Simulation summary

Cd$_{2}$AsPO$_{6}$, free-standing 2D crystal | DFT (PBEsol) (remark: doubtful) | E$_{vac}$ − E$_{VBM}$ 7.40 eV
hafnium germanate (I4$_{1}$/a), Al on the Ge site ($\mathrm{Al_{Ge}}$), doped with 25% aluminum | TPSS | total magnetization of the cell 1 Bohr magnetons | maximum spin magnetic moment on a single atom 0.108 Bohr magnetons
GaAl$_{2}$N$_{3}$ (R3), neutral Al-site vacancy ($\mathrm{V_{Al}}$) (site 1 of 2), 48-atom supercell | DFT (PBE) | total magnetization of the cell 3.001 Bohr magnetons | maximum spin magnetic moment on a single atom 0.427 Bohr magnetons
Ga$_{3}$Al$_{2}$N$_{5}$ (Cm), O on the N site ($\mathrm{O_{N}}$) (site 4 of 5), doped with 20% oxygen | DFT (PBEsol) | lattice parameter a 10.52 Å | cell length b 3.129 Å | c lattice constant 8.096 Å | ⟨d$_{NN}$⟩ (dopant site, 4-fold coordination) 2.065 Å | change in cell volume per atom 4.109 %
InGaAsSb (Pm), neutral As-site vacancy ($\mathrm{V_{As}}$) (next to 3 Ga and 1 In), 32-atom supercell | DFT (PBE) | mean outward relaxation of the nearest neighbours around the defect -0.111 Å | largest displacement of a host atom 1.309 Å
hafnium zirconate (Pc), neutral Zr-site vacancy ($\mathrm{V_{Zr}}$), 24-atom cell, μ$_{i}$ = μ$_{i}$(pure element) | DFT (PBEsol) | defect formation energy 17.03 eV
Ti$_{2}$SeS (P$\bar{6}$m2) | DFT (PBEsol) | density of states N(E) averaged over approximately E$_{F}$ ± 0.2 eV 0.535 states/eV per atom | average electron speed at the Fermi level 2.531 10⁵ m/s
ordered In₀.₂₅Ga₀.₂₅Al₀.₅Sb (P3m1), In-site Pb (PbIn), 1-in-4 replacement | DFT (PBEsol) | lattice parameter a 4.418 Å | c lattice constant 14.56 Å | ⟨d$_{NN}$⟩ (dopant site, 4-fold coordination) 2.903 Å | change in cell volume per atom 1.058 %
TiNiGe (Pnma) | DFT (PBEsol) | V/N 13.5 Å³/atom
GeBiSb$_{3}$Te$_{7}$ (P3m1), neutral native Bi interstitial ($\mathrm{Bi_{i}}$), 36-atom cell, μ$_{i}$ = μ$_{i}$(pure element) | DFT-LDA (remark: doubtful: it includes the strain energy of another functional's geometry) | defect formation energy 1.87 eV
Ga$_{2}$AlAs$_{2}$Sb (I$\bar{4}$m2), (1 0 0) facet, 4.2 Å slab | HSE06@PBE | E$_{vac}$ − E$_{VBM}$ 5.32 eV
Y$_{3}$In$_{2}$Al$_{2}$GaN$_{8}$ (Cm), neutral native Ga interstitial ($\mathrm{Ga_{i}}$), 32-atom supercell | DFT (PBEsol) | calculated widest band gap in the vicinity of the Fermi level 0.512 eV | calculated E$_{gap}$ (HOMO-LUMO) 0.000 eV
MnFeP2Te6 (R3), sheet, 2 layers | DFT-LDA (remark: doubtful: it includes the strain energy of another functional's geometry) | cleavage energy E$_{cl}$ 0.28 J/m^2
ThAl3 (P63/mmc) | r2SCAN meta-GGA | V/N 21.2 Å³/atom
Mg$_{2}$AsCl (R3m), (11$\bar{2}$0) facet, 4.4 Å slab | HSE06 hybrid DFT | E$_{vac}$ − E$_{VBM}$ 5.80 eV
Ti$_{2}$HfCN$_{2}$ (Imm2), (0 1 0) facet, 6.5 Å slab | DFT (PBEsol) | density of states N(E) averaged over approximately E$_{F}$ ± 0.2 eV 0.347 states/eV per atom